Simulation summary

M05 predicts that carbon disulfide (Pbcn, #60) (under an applied pressure of 6 GPa) has a theoretical band gap of 3.44 eV.